First-principles data

According to PBEsol ΔSCF on r²SCAN+rVV10 geometries, an O atom (in H5HfO3Si; bonded to Si and Hf) of the adsorbed product of the step Hf-O-H* + SiH3(NiPr2) → Hf-O-SiH3* + HNiPr2 (earlier: HfCl4 binds at O-H and loses Cl as HCl, then H2O replaces the grafted group's Cl with OH, releasing HCl (three times)) on α-cristobalite SiO<sub>2</sub>(101) slab with single (Q3) silanols at a coverage of 4.9 nm⁻² (at a coverage of 0.61/nm²) (remark: its lab check passed, but had no case like this; the product may have lower forms) has a core-level O 1s binding energy (from the vacuum level of the adsorbate-free surface, calibrated to one measured line) of 537.21 eV and a core-level O 1s binding-energy shift (relative to the substrate's own line) of -0.74 eV.